Computed values

## low-density non-crystalline InGaZnO4 (mass density 4.75 g/cm³), O atom (neighbours Ga at 1.81 Å (which has 3 O), Ga at 1.89 Å (4 O), In at 2.20 Å (5 O); 3.29 Å from the defect) at an O vacancy (charge +1; the missing O was bonded to 2 In and 1 Ga; nearest metals In at 1.8 Å, Ga at 2.0 Å, Zn at 3.0 Å, In at 3.1 Å and Ga at 3.4 Å)
LAK on r2SCAN geometries results
remark: a learned potential made the glass; this form is never the stable one in HSE06
s-channel spin population in the atom's projector augmented-wave sphere: 0.003 electrons
np↑ − np↓ within the atomic PAW sphere: 0.061 electrons

## amorphous oxide with a metal composition of In:Ga:Zn = 1:3:2, In atom (neighbours O at 2.04, 2.07, 2.09 and 2.14 Å; nearest metal Zn at 3.29 Å; 2.37 Å from the defect) at an O vacancy (charge +1; the missing O was bonded to 2 In, 1 Ga and 1 Zn; nearest metals In at 2.1 Å, Zn at 2.2 Å, In at 2.4 Å, Ga at 3.0 Å and Zn at 3.1 Å)
HSE06 on r2SCAN geometries results
remark: a learned potential made the glass; this form is never the stable one in HSE06
s-channel spin population in the atom's projector augmented-wave sphere: 0.005 electrons
np↑ − np↓ within the atomic PAW sphere: 0.004 electrons
on-site d spin population (PAW sphere): 0.003 electrons

## amorphous ternary oxide containing indium and gallium in a mole ratio of 1 to 5, H atom (neighbours Ga at 1.96 Å (which has 4 O); nearest O at 2.62 and 2.63 Å; H at 0.884 Å) at an O vacancy holding two H (charge +1; as H2; the missing O was bonded to 3 Ga; nearest metals Ga at 2.2 Å, Ga at 2.2 Å, Ga at 2.5 Å, In at 3.5 Å and Ga at 3.7 Å)
HSE06 on r2SCAN geometries results
remark: a learned potential made the glass; it may ionize in a larger cell; this form is never the stable one in HSE06
s-channel spin population in the atom's projector augmented-wave sphere: 0.042 electrons

## amorphous oxide with a metal composition of In:Ga:Zn = 1:1:2, In atom (neighbours O at 2.08, 2.12, 2.12 and 2.18 Å; nearest metal Zn at 2.81 Å; 1.96 Å from the defect) with the most spin in its sphere at an O vacancy (charge +1; the missing O was bonded to 3 In and 1 Zn; nearest metals In at 2.0 Å, Zn at 2.0 Å, In at 2.4 Å, In at 2.8 Å and Zn at 3.7 Å)
r2SCAN results
remark: a learned potential made the glass; this form is never the stable one in HSE06
s-channel spin population in the atom's projector augmented-wave sphere: 0.074 electrons
np↑ − np↓ within the atomic PAW sphere: 0.052 electrons
on-site d spin population (PAW sphere): 0.009 electrons

## amorphous ternary oxide containing gallium and zinc in a mole ratio of 1 to 2, O atom (neighbours Ga at 1.85 Å (which has 3 O), Ga at 1.86 Å (4 O), Ga at 1.94 Å (4 O); 1.86 Å from the defect) at an O vacancy (charge +1; the missing O was bonded to 3 Ga; nearest metals Ga at 1.6 Å, Ga at 1.9 Å, Ga at 2.4 Å, Zn at 3.5 Å and Zn at 3.7 Å)
r2SCAN results
remark: a learned potential made the glass; this form is never the stable one in HSE06
s-channel spin population in the atom's projector augmented-wave sphere: 0.008 electrons
np↑ − np↓ within the atomic PAW sphere: 0.065 electrons

## amorphous ternary oxide containing indium and zinc in a mole ratio of 1 to 2, In atom (neighbours O at 2.06, 2.08, 2.14, 2.22 and 2.25 Å; nearest metal Zn at 2.97 Å; 4.18 Å from the defect) at an O vacancy (charge +1; the missing O was bonded to 1 In and 2 Zn; nearest metals Zn at 1.9 Å, Zn at 1.9 Å, In at 2.1 Å, Zn at 3.3 Å and Zn at 3.4 Å)
HSE06 on r2SCAN geometries results
remark: a learned potential made the glass; this form is never the stable one in HSE06
s-channel spin population in the atom's projector augmented-wave sphere: 0.001 electrons
np↑ − np↓ within the atomic PAW sphere: 0.000 electrons
on-site d spin population (PAW sphere): 0.000 electrons

## amorphous Ga-Zn oxide (Ga:Zn = 1:1), O atom (neighbours Ga at 1.88 Å (which has 4 O), Ga at 1.91 Å (4 O), Ga at 1.92 Å (4 O); 2.91 Å from the defect) at an O vacancy (charge +1; the missing O was bonded to 1 Ga and 2 Zn; nearest metals Ga at 1.6 Å, Zn at 1.6 Å, Zn at 2.5 Å, Ga at 3.3 Å and Ga at 3.3 Å)
HSE06 on r2SCAN geometries results
remark: a learned potential made the glass; this form is never the stable one in HSE06
s-channel spin population in the atom's projector augmented-wave sphere: 0.011 electrons
np↑ − np↓ within the atomic PAW sphere: 0.061 electrons

## Ga2O3 (amorphous), Ga atom (neighbours O at 1.80, 1.80, 1.87 and 1.88 Å; nearest metal Ga at 2.86 Å; 2.11 Å from the defect) at an O vacancy (charge +1; the missing O was bonded to 3 Ga; nearest metals Ga at 1.8 Å, Ga at 2.1 Å, Ga at 3.0 Å, Ga at 3.2 Å and Ga at 3.3 Å)
HSE06 on r2SCAN geometries results
remark: a learned potential made the glass; this form is never the stable one in HSE06
s-channel spin population in the atom's projector augmented-wave sphere: 0.001 electrons
np↑ − np↓ within the atomic PAW sphere: 0.004 electrons
on-site d spin population (PAW sphere): 0.006 electrons

## amorphous In-Ga-Zn oxide (In:Ga:Zn = 1:2:1), O atom (neighbours Ga at 1.92 Å (which has 4 O), In at 2.14 Å (4 O), In at 2.17 Å (6 O); 1.97 Å from the defect) at an O vacancy holding one H (charge 0; as H on metal; the missing O was bonded to 1 In and 2 Ga; nearest metals In at 1.7 Å, Ga at 1.8 Å, In at 2.7 Å, Ga at 2.8 Å and Ga at 3.3 Å)
r2SCAN results
remark: a learned potential made the glass; it may ionize in a larger cell; this form is never the stable one in HSE06
s-channel spin population in the atom's projector augmented-wave sphere: 0.007 electrons
np↑ − np↓ within the atomic PAW sphere: 0.080 electrons

## amorphous oxide with a metal composition of In:Ga:Zn = 2:1:3, O atom (neighbours Ga at 1.81 Å (which has 3 O), Ga at 1.83 Å (4 O), In at 2.18 Å (6 O); 3.02 Å from the defect) at an O vacancy (charge +1; the missing O was bonded to 1 Ga and 3 Zn; nearest metals Ga at 1.8 Å, Zn at 1.9 Å, Zn at 2.4 Å, Zn at 2.4 Å and Zn at 3.3 Å)
r2SCAN results
remark: a learned potential made the glass; it may ionize in a larger cell; this form is never the stable one in HSE06
s-channel spin population in the atom's projector augmented-wave sphere: 0.002 electrons
np↑ − np↓ within the atomic PAW sphere: 0.047 electrons

## amorphous oxide with a metal composition of In:Ga:Zn = 2:3:1, In atom (neighbours O at 2.08, 2.20, 2.25, 2.32, 2.33 and 2.34 Å; nearest metal Ga at 3.04 Å; 4.57 Å from the defect) at an O vacancy (charge +1; the missing O was bonded to 2 In and 2 Ga; nearest metals Ga at 1.9 Å, In at 2.3 Å, Ga at 2.5 Å, In at 2.8 Å and In at 3.6 Å)
LAK on r2SCAN geometries results
remark: a learned potential made the glass; it may ionize in a larger cell; this form is never the stable one in HSE06
s-channel spin population in the atom's projector augmented-wave sphere: 0.002 electrons
np↑ − np↓ within the atomic PAW sphere: 0.001 electrons
on-site d spin population (PAW sphere): 0.000 electrons

## amorphous In-Ga-Zn oxide (In:Ga:Zn = 4:1:1), In atom (neighbours O at 2.11, 2.14, 2.16, 2.20, 2.22 and 2.40 Å; nearest metal In at 3.16 Å; 2.77 Å from the defect) at interstitial H (charge 0; as H on metal; nearest metals Zn at 1.7 Å, In at 2.7 Å, In at 2.7 Å, In at 2.8 Å and In at 3.0 Å)
LAK on r2SCAN geometries results
remark: a learned potential made the glass; this form is never the stable one in HSE06
s-channel spin population in the atom's projector augmented-wave sphere: -0.002 electrons
np↑ − np↓ within the atomic PAW sphere: -0.002 electrons
on-site d spin population (PAW sphere): 0.001 electrons

## amorphous oxide with a metal composition of In:Ga:Zn = 1:4:1, O atom (neighbours Ga at 1.83 Å (which has 3 O), Ga at 1.86 Å (4 O), Zn at 1.99 Å (4 O); 2.99 Å from the defect) at an O vacancy (charge +1; the missing O was bonded to 3 Ga; nearest metals Ga at 1.8 Å, Ga at 2.4 Å, Ga at 2.8 Å, Ga at 2.9 Å and Ga at 3.1 Å)
HSE06 on r2SCAN geometries results
remark: a learned potential made the glass; this form is never the stable one in HSE06
s-channel spin population in the atom's projector augmented-wave sphere: 0.006 electrons
np↑ − np↓ within the atomic PAW sphere: 0.053 electrons

## amorphous ternary oxide containing indium and zinc in a mole ratio of 2 to 1, In atom (neighbours O at 2.02, 2.06, 2.07 and 2.09 Å; nearest metal Zn at 3.16 Å; 2.63 Å from the defect) at an O vacancy (charge +1; the missing O was bonded to 2 In and 2 Zn; nearest metals In at 1.8 Å, Zn at 2.3 Å, Zn at 2.6 Å, In at 2.6 Å and Zn at 3.3 Å)
LAK on r2SCAN geometries results
remark: a learned potential made the glass; it may ionize in a larger cell; this form is never the stable one in HSE06
s-channel spin population in the atom's projector augmented-wave sphere: -0.001 electrons
np↑ − np↓ within the atomic PAW sphere: -0.003 electrons
on-site d spin population (PAW sphere): 0.000 electrons

## amorphous ternary oxide containing gallium and zinc in a mole ratio of 5 to 1, Zn atom (neighbours O at 1.90, 1.90 and 2.11 Å; nearest metal Ga at 2.89 Å; 2.04 Å from the defect) at an O vacancy (charge +1; the missing O was bonded to 2 Ga and 1 Zn; nearest metals Ga at 1.8 Å, Zn at 2.0 Å, Ga at 2.7 Å, Ga at 3.2 Å and Ga at 3.7 Å)
LAK on r2SCAN geometries results
remark: a learned potential made the glass; this form is never the stable one in HSE06
s-channel spin population in the atom's projector augmented-wave sphere: 0.021 electrons
np↑ − np↓ within the atomic PAW sphere: 0.027 electrons
on-site d spin population (PAW sphere): 0.009 electrons

## amorphous oxide with a metal composition of In:Ga:Zn = 3:1:1, O atom (neighbours In at 2.12 Å (which has 5 O), In at 2.21 Å (4 O), In at 2.23 Å (6 O), In at 2.24 Å (6 O); 2.43 Å from the defect) at an O vacancy holding one H (charge 0; as H on metal; the missing O was bonded to 2 In, 1 Ga and 1 Zn; nearest metals In at 2.0 Å, In at 2.1 Å, In at 2.5 Å, Zn at 2.6 Å and Ga at 3.2 Å)
LAK on r2SCAN geometries results
remark: a learned potential made the glass; this form is never the stable one in HSE06
s-channel spin population in the atom's projector augmented-wave sphere: 0.007 electrons
np↑ − np↓ within the atomic PAW sphere: 0.072 electrons